Computed values

Task: estimate the r2SCAN+SOC result for CsPSSe2 (No. 71) (remark: doubtful).
Answer: me* 0.92 m_0

Q: What does OFR2 give for RaTiO3 (No. 221) (remark: doubtful)?
A: The me* is 0.64 m_0.

Q: What does DFT (LDA) give for In3GaS4Te2 (Cm)?
A: The me* is 0.20 m_0.

Q: What does MS-PBEl give for KCaI3 (R-3)?
A: The me* is 0.36 m_0.

Task: estimate the rev-vdW-DF2 result for Sr2ThAg2S5 (No. 12).
Answer: me* 0.56 m_0

Q: What does DFT (LDA) give for Na2TlNbO4 (No. 121)?
A: The me* is 0.62 m_0.

Q: What does HISS give for ZnTeO4 (No. 13)?
A: The me* is 0.32 m_0.

Q: What does DFT (LDA) give for ZnPb2HgS4 (P-42m)?
A: The me* is 0.31 m_0.

Q: What does TM give for Rb3ClI2 (No. 164)?
A: The me* is 0.38 m_0.

Q: What does DFT-PBEsol give for In4Si3GeO14 (No. 166)?
A: The me* is 0.26 m_0.

Q: What does AM05 give for Sr2BiCl (No. 166)?
A: The me* is 0.16 m_0.

Q: What does DFT-PBEsol give for CsKCu2Cd2S4 (No. 35)?
A: The me* is 0.37 m_0.